DFT results

Q: What does DFT (r2SCAN) give for Na2Sn2O5 (space group C2/m)?
A: The ⟨d⟩ from the Sn site to its 5 NNs is 2.033 angstrom.